{"compound": "Co3NiPt", "space_group": "R3m", "system": "-1.5% uniaxial strain along [010]", "method": "DFT (PBEsol)", "electronic density of states near the Fermi level (within about 0.2 eV) [states/eV per atom]": 1.123, "spin polarisation in the vicinity of the Fermi level [%]": -71.31, "largest on-site spin moment [Bohr magnetons]": 1.795, "strain energy E_s [meV/atom]": 3.031, "stress along the uniaxial loading direction (positive for tension) [GPa]": -5.527}
{"compound": "HfSe6Sr2Ti", "space_group": "P4mm", "system": "at 1.5 GPa", "method": "SCAN", "electronic density of states near the Fermi level (within about 0.2 eV) [states/eV per atom]": 0.135}
{"compound": "C4Nb5Zr", "space_group": "P3m1", "method": "SCAN", "electronic density of states near the Fermi level (within about 0.2 eV) [states/eV per atom]": 0.570}
{"compound": "PtCu6", "space_group": "R-3", "system": "on the lattice of NiCu6", "method": "optB88-vdW", "electronic density of states near the Fermi level (within about 0.2 eV) [states/eV per atom]": 0.282}
{"compound": "AuBaPbZn2", "space_group": "I4mm", "system": "on the lattice of BaAuZn2Ge", "method": "r²SCAN+rVV10", "electronic density of states near the Fermi level (within about 0.2 eV) [states/eV per atom]": 0.348}
{"compound": "CoCu5Pd3Pt", "space_group": "Pmm2", "method": "DFT (r2SCAN)", "electronic density of states near the Fermi level (within about 0.2 eV) [states/eV per atom]": 0.548, "spin polarisation in the vicinity of the Fermi level [%]": -19.67, "largest on-site spin moment [Bohr magnetons]": 2.108}
{"compound": "AsCdSb", "space_group": "P3m1", "method": "MS0", "electronic density of states near the Fermi level (within about 0.2 eV) [states/eV per atom]": 0.362}
{"compound": "CoRuV6", "space_group": "Pm-3", "system": "+0.5% uniaxial strain along [001]", "method": "DFT (PBEsol)", "electronic density of states near the Fermi level (within about 0.2 eV) [states/eV per atom]": 0.880, "strain energy E_s [meV/atom]": 0.311, "stress along the uniaxial loading direction (positive for tension) [GPa]": 1.755}
{"compound": "PtAg3Cu4", "space_group": "Pmm2", "method": "DFT (r2SCAN)", "electronic density of states near the Fermi level (within about 0.2 eV) [states/eV per atom]": 0.233}
{"compound": "Pt3Rh", "space_group": "Pm-3m", "system": "-1.2% biaxial strain in the (001) plane", "method": "DFT (PBEsol)", "electronic density of states near the Fermi level (within about 0.2 eV) [states/eV per atom]": 1.739, "average electron speed at the Fermi level [10⁵ m/s]": 3.575, "strain energy E_s [meV/atom]": 4.541, "avg. in-plane stress (+ = tension) [GPa]": -4.407}
{"compound": "Au4In2Mg", "space_group": "I4/mmm", "method": "DFT (r2SCAN)", "electronic density of states near the Fermi level (within about 0.2 eV) [states/eV per atom]": 0.312}
{"compound": "CaP2Pd4Si2Y", "space_group": "P4mm", "method": "SG4", "electronic density of states near the Fermi level (within about 0.2 eV) [states/eV per atom]": 0.400}
{"compound": "Au3In2Pd3", "space_group": "Pmmm", "system": "-1.5% uniaxial strain along [001], other dimensions held", "method": "DFT (r2SCAN)", "remark": "doubtful: the k-mesh, or the interpolation on it, may be too coarse", "electronic density of states near the Fermi level (within about 0.2 eV) [states/eV per atom]": 0.356}
{"compound": "MoTi2SSe5", "space_group": "P3m1", "method": "hybrid DFT (HSE06)", "electronic density of states near the Fermi level (within about 0.2 eV) [states/eV per atom]": 0.179}
{"compound": "Nb3B4", "space_group": "Immm", "method": "MS0", "electronic density of states near the Fermi level (within about 0.2 eV) [states/eV per atom]": 0.289}
{"compound": "Au4CaP2", "space_group": "R-3m", "method": "hybrid DFT (HSE06)", "electronic density of states near the Fermi level (within about 0.2 eV) [states/eV per atom]": 0.102}